Calculations on Cd2 Cu1 In1 Se4 (#121) with the study of doping limits (r2SCAN, against HSE06's band edges) yield an n-type dopability limit below the conduction-band minimum (CBM) of -0.275 eV and a p-type pinning energy relative to the VBM of 0.43 eV.